TaIr [P4/mmm], (110) surface, 8.1 Å film by LDA => density of states within about 0.2 eV of the Fermi level 0.978 states/eV per atom
W4Mo3 [C2/m] by PET-OMAD-S (machine-learned potential) => bulk modulus 281 GPa